| Formula | Symmetry | Functional | Remark | Result |
|---|---|---|---|---|
| Pb3CdRu4O14 | Pmna, orthorhombic | r²SCAN | the magnetic order is undecided | largest atomic moment 1.13 μB; magnetisation 0.02 T; size of the spin polarisation at Fermi level 10 %; lead of parallel spins over the best other order -42 meV per magnetic atom |
| Sc4Fe3Co | P4/nmm, tetragonal | r²SCAN | - | largest atomic moment 2.74 μB; magnetisation 0.46 T; size of the spin polarisation at Fermi level 26 %; lead of parallel spins over the best other order 22 meV per magnetic atom |
| CuCo7As16O48 | C2/m, monoclinic | r2SCAN+U | the magnetic order is undecided | largest atomic moment 2.67 μB; magnetisation 0.03 T; lead of parallel spins over the best other order -8 meV per magnetic atom |
| Tb5Ag2Sb | Fmmm | r2SCAN+rVV10 | 4f moments left out; the magnetic order is undecided | largest atomic moment 0.18 μB; magnetisation 0.08 T; size of the spin polarisation at Fermi level 6 % |
| Al3UMo4O20 | P-1, triclinic | r²SCAN | the magnetic order is undecided | largest atomic moment 0.73 μB; magnetisation 0.00 T; lead of parallel spins over the best other order -1 meV per magnetic atom |
| La7Ni8HfO16(O2)8 | P1 | r2SCAN+U | the magnetic order is undecided | largest atomic moment 1.61 μB; magnetisation 0.18 T; lead of parallel spins over the best other order 1 meV per magnetic atom |
| Ba3Nb32VO56 | Pm | r²SCAN | the magnetic order is undecided | largest atomic moment 1.91 μB; magnetisation 0.03 T |
| MoSi2-type FeAl2 | I4/mmm | r²SCAN | - | largest atomic moment 0.90 μB; magnetisation 0.00 T; size of the spin polarisation at Fermi level 0.00 %; lead of parallel spins over the best other order -18 meV per magnetic atom |
| Y4MgGeSi2 | I4/mcm, tetragonal | r²SCAN | the magnetic order is undecided | largest atomic moment 0.05 μB; magnetisation 0.04 T; size of the spin polarisation at Fermi level 14 %; lead of parallel spins over the best other order 3 meV per magnetic atom |
| Y12Ga3O5 | Ia-3d | r²SCAN | - | largest atomic moment 0.09 μB; magnetisation 0.00 T; size of the spin polarisation at Fermi level 0.00 % |
| Sr3Ru2O7 | Ccce, orthorhombic | r²SCAN | the magnetic order is undecided | largest atomic moment 1.12 μB; magnetisation 0.30 T; size of the spin polarisation at Fermi level 100 %; lead of parallel spins over the best other order 1 meV per magnetic atom |
| Cr4ReB3 | I4/mcm, tetragonal | r²SCAN | - | largest atomic moment 1.50 μB; magnetisation 0.00 T; size of the spin polarisation at Fermi level 0.00 %; lead of parallel spins over the best other order -61 meV per magnetic atom |
| CaV4O8 | Cm, monoclinic | r2SCAN+U | - | largest atomic moment 1.44 μB; magnetisation 0.00 T; lead of parallel spins over the best other order -1 meV per magnetic atom |
| MoGa2 | P6222 | HSE06 | - | largest atomic moment 0.30 μB; magnetisation 0.11 T |
| LaNiO3 | Pbcm, orthorhombic | r²SCAN | - | largest atomic moment 0.75 μB; magnetisation 0.00 T; lead of parallel spins over the best other order -2 meV per magnetic atom |
| CrZr30TiO15N33 | P1, triclinic | r²SCAN | the magnetic order is undecided | largest atomic moment 0.92 μB; magnetisation 0.01 T; lead of parallel spins over the best other order 0.0 meV per magnetic atom |